According to scalar-relativistic CCSD(T), an isolated pair of neutral Ca and Re atoms (lowest electronic state found, relative to the separate atoms) (remark: not checked against measurements; lacks spin-orbit coupling, which matters here) has an interaction energy at a separation of 1.6 Å of 10.19 eV, an interaction energy at a separation of 1.8 Å of 4.620 eV, an interaction energy at a separation of 2 Å of 2.330 eV, an interaction energy at a separation of 2.2 Å of 1.426 eV and an interaction energy at a separation of 2.4 Å of 1.045 eV.
According to scalar-relativistic Hartree-Fock, an isolated system of two neutral nitrogen atoms (lowest electronic state found, relative to the separate atoms) (remark: not checked against measurements) has an interaction energy at a separation of 0.6 Å of 67.07 eV, an interaction energy at a separation of 0.7 Å of 27.68 eV, an interaction energy at a separation of 0.8 Å of 7.953 eV, an interaction energy at a separation of 0.9 Å of -1.176 eV and an interaction energy at a separation of 1 Å of -4.596 eV.
At the scalar-relativistic LDA level, a free pair of neutral iodine and iridium atoms (lowest electronic state found, relative to the separate atoms) (remark: not checked against measurements) shows an interaction energy at a separation of 0.9 Å of 507.0 eV, an interaction energy at a separation of 1 Å of 319.7 eV and an interaction energy at a separation of 1.1 Å of 203.8 eV.
According to scalar-relativistic r2SCAN, a free pair of neutral zinc and niobium atoms (lowest electronic state found, relative to the separate atoms) (remark: not checked against measurements) has an interaction energy at a separation of 0.7 Å of 575.3 eV, an interaction energy at a separation of 0.8 Å of 334.9 eV, an interaction energy at a separation of 0.9 Å of 205.5 eV, an interaction energy at a separation of 1 Å of 130.4 eV, an interaction energy at a separation of 1.1 Å of 84.05 eV and an interaction energy at a separation of 1.2 Å of 54.68 eV.
According to scalar-relativistic r2SCAN, a free pair of neutral palladium and tungsten atoms (lowest electronic state found, relative to the separate atoms) (remark: not checked against measurements; lacks spin-orbit coupling, which matters here) has an interaction energy at a separation of 1.8 Å of 2.062 eV, an interaction energy at a separation of 2 Å of -1.167 eV and an interaction energy at a separation of 2.2 Å of -2.144 eV.
According to scalar-relativistic LDA, a free pair of neutral carbon and tungsten atoms (lowest electronic state found, relative to the separate atoms) (remark: not checked against measurements; lacks spin-orbit coupling, which matters here) has an interaction energy at a separation of 0.8 Å of 119.7 eV, an interaction energy at a separation of 0.9 Å of 67.46 eV, an interaction energy at a separation of 1 Å of 36.64 eV, an interaction energy at a separation of 1.1 Å of 18.35 eV, an interaction energy at a separation of 1.2 Å of 7.198 eV and an interaction energy at a separation of 1.3 Å of 0.411 eV.
At the scalar-relativistic LDA level, a free pair of neutral antimony and iodine atoms (lowest electronic state found, relative to the separate atoms) (remark: not checked against measurements) shows an interaction energy at a separation of 2.4 Å of -2.703 eV.
According to scalar-relativistic PBE0, a free pair of neutral calcium and rhodium atoms (lowest electronic state found, relative to the separate atoms) (remark: not checked against measurements) has an interaction energy at a separation of 1.2 Å of 40.12 eV, an interaction energy at a separation of 1.3 Å of 23.53 eV, an interaction energy at a separation of 1.4 Å of 13.02 eV, an interaction energy at a separation of 1.5 Å of 6.518 eV, an interaction energy at a separation of 1.6 Å of 2.623 eV and an interaction energy at a separation of 1.8 Å of -0.805 eV.
At the scalar-relativistic MP2 level, an isolated system of two neutral argon atoms (lowest electronic state found, relative to the separate atoms) (remark: the same calculation in r2SCAN missed its lab check on noble gases' repulsion below 80 eV) shows an interaction energy at a separation of 0.15 Å of 11301.1 eV, an interaction energy at a separation of 0.2 Å of 6496.1 eV, an interaction energy at a separation of 0.25 Å of 4148.0 eV, an interaction energy at a separation of 0.35 Å of 1977.6 eV, an interaction energy at a separation of 0.4 Å of 1405.6 eV and an interaction energy at a separation of 0.45 Å of 1032.8 eV.
At the scalar-relativistic ωB97M-V level, a free pair of neutral helium and arsenic atoms (lowest electronic state found, relative to the separate atoms) (remark: not checked against measurements) shows an interaction energy at a separation of 1.3 Å of 4.300 eV, an interaction energy at a separation of 1.4 Å of 3.266 eV, an interaction energy at a separation of 1.5 Å of 2.621 eV, an interaction energy at a separation of 1.6 Å of 2.214 eV, an interaction energy at a separation of 1.8 Å of 1.776 eV and an interaction energy at a separation of 2 Å of 0.990 eV.
According to scalar-relativistic r2SCAN, an isolated pair of neutral Li and Ca atoms (lowest electronic state found, relative to the separate atoms) (remark: not checked against measurements) has an interaction energy at a separation of 0.3 Å of 671.6 eV, an interaction energy at a separation of 0.35 Å of 470.2 eV, an interaction energy at a separation of 0.4 Å of 337.9 eV, an interaction energy at a separation of 0.45 Å of 249.5 eV, an interaction energy at a separation of 0.5 Å of 189.4 eV and an interaction energy at a separation of 0.6 Å of 118.2 eV.
According to scalar-relativistic r2SCAN, an isolated system of two neutral chlorine atoms (lowest electronic state found, relative to the separate atoms) (remark: not checked against measurements) has an interaction energy at a separation of 1.6 Å of 0.477 eV, an interaction energy at a separation of 1.8 Å of -2.069 eV and an interaction energy at a separation of 2 Å of -2.580 eV.
At the scalar-relativistic Hartree-Fock level, a free pair of neutral indium and cesium atoms (lowest electronic state found, relative to the separate atoms) (remark: not checked against measurements) shows an interaction energy at a separation of 0.35 Å of 9720.3 eV, an interaction energy at a separation of 0.4 Å of 6811.0 eV, an interaction energy at a separation of 0.45 Å of 4927.2 eV, an interaction energy at a separation of 0.5 Å of 3646.4 eV, an interaction energy at a separation of 0.6 Å of 2058.6 eV and an interaction energy at a separation of 0.7 Å of 1221.0 eV.
At the scalar-relativistic CCSD(T) level, a free pair of neutral oxygen and sodium atoms (lowest electronic state found, relative to the separate atoms) (remark: not checked against measurements) shows an interaction energy at a separation of 0.3 Å of 946.4 eV, an interaction energy at a separation of 0.35 Å of 657.0 eV, an interaction energy at a separation of 0.4 Å of 463.1 eV, an interaction energy at a separation of 0.45 Å of 331.4 eV, an interaction energy at a separation of 0.5 Å of 240.0 eV and an interaction energy at a separation of 0.6 Å of 131.4 eV.
At the scalar-relativistic r2SCAN level, a free pair of neutral germanium and tungsten atoms (lowest electronic state found, relative to the separate atoms) (remark: not checked against measurements) shows an interaction energy at a separation of 0.35 Å of 8196.0 eV, an interaction energy at a separation of 0.4 Å of 5552.0 eV, an interaction energy at a separation of 0.45 Å of 3897.0 eV, an interaction energy at a separation of 0.5 Å of 2802.0 eV, an interaction energy at a separation of 0.6 Å of 1479.6 eV and an interaction energy at a separation of 0.7 Å of 808.7 eV.
At the scalar-relativistic Hartree-Fock level, a free pair of neutral iron and gallium atoms (lowest electronic state found, relative to the separate atoms) (remark: not checked against measurements) shows an interaction energy at a separation of 0.25 Å of 8522.6 eV, an interaction energy at a separation of 0.3 Å of 5530.7 eV, an interaction energy at a separation of 0.35 Å of 3800.4 eV, an interaction energy at a separation of 0.4 Å of 2593.5 eV, an interaction energy at a separation of 0.45 Å of 1780.3 eV and an interaction energy at a separation of 0.5 Å of 1255.8 eV.
According to scalar-relativistic PBE0, a free pair of neutral helium and silicon atoms (lowest electronic state found, relative to the separate atoms) (remark: not checked against measurements) has an interaction energy at a separation of 0.05 Å of 5835.9 eV, an interaction energy at a separation of 0.07 Å of 3751.9 eV, an interaction energy at a separation of 0.1 Å of 2257.8 eV, an interaction energy at a separation of 0.125 Å of 1595.6 eV, an interaction energy at a separation of 0.15 Å of 1177.9 eV and an interaction energy at a separation of 0.2 Å of 705.7 eV.
At the scalar-relativistic r2SCAN level, a free pair of neutral rubidium and iodine atoms (lowest electronic state found, relative to the separate atoms) (remark: not checked against measurements) shows an interaction energy at a separation of 2.2 Å of 2.066 eV, an interaction energy at a separation of 2.4 Å of -0.828 eV and an interaction energy at a separation of 2.6 Å of -2.392 eV.
At the scalar-relativistic ωB97M-V level, a free pair of neutral bromine and tungsten atoms (lowest electronic state found, relative to the separate atoms) (remark: not checked against measurements) shows an interaction energy at a separation of 0.8 Å of 530.7 eV, an interaction energy at a separation of 0.9 Å of 328.5 eV and an interaction energy at a separation of 1 Å of 207.7 eV.
According to scalar-relativistic MP2, an isolated pair of neutral Ar and Au atoms (lowest electronic state found, relative to the separate atoms) (remark: not checked against measurements) has an interaction energy at a separation of 1.6 Å of 11.74 eV, an interaction energy at a separation of 1.8 Å of 5.026 eV, an interaction energy at a separation of 2 Å of 2.212 eV, an interaction energy at a separation of 2.2 Å of 1.034 eV, an interaction energy at a separation of 2.4 Å of 0.508 eV and an interaction energy at a separation of 2.6 Å of 0.245 eV.
At the scalar-relativistic PBE0 level, an isolated pair of neutral Nb and In atoms (lowest electronic state found, relative to the separate atoms) (remark: not checked against measurements) shows an interaction energy at a separation of 0.35 Å of 8045.6 eV, an interaction energy at a separation of 0.4 Å of 5529.4 eV, an interaction energy at a separation of 0.45 Å of 3932.6 eV, an interaction energy at a separation of 0.5 Å of 2898.1 eV, an interaction energy at a separation of 0.6 Å of 1671.0 eV and an interaction energy at a separation of 0.7 Å of 986.3 eV.
At the scalar-relativistic ωB97M-V level, a free pair of neutral bromine and krypton atoms (lowest electronic state found, relative to the separate atoms) (remark: not checked against measurements) shows an interaction energy at a separation of 2.2 Å of 2.288 eV, an interaction energy at a separation of 2.4 Å of 1.037 eV, an interaction energy at a separation of 2.6 Å of 0.435 eV, an interaction energy at a separation of 2.8 Å of 0.155 eV and an interaction energy at a separation of 3 Å of 0.031 eV.
According to scalar-relativistic r2SCAN, a free pair of neutral strontium and thallium atoms (lowest electronic state found, relative to the separate atoms) (remark: not checked against measurements) has an interaction energy at a separation of 0.8 Å of 703.3 eV, an interaction energy at a separation of 0.9 Å of 434.0 eV and an interaction energy at a separation of 1 Å of 274.6 eV.
At the scalar-relativistic Hartree-Fock level, a free pair of neutral lanthanum and platinum atoms (lowest electronic state found, relative to the separate atoms) (remark: not checked against measurements; lacks spin-orbit coupling, which matters here) shows an interaction energy at a separation of 1.2 Å of 132.0 eV, an interaction energy at a separation of 1.3 Å of 82.54 eV, an interaction energy at a separation of 1.4 Å of 51.35 eV, an interaction energy at a separation of 1.5 Å of 31.47 eV, an interaction energy at a separation of 1.6 Å of 18.75 eV and an interaction energy at a separation of 1.8 Å of 5.540 eV.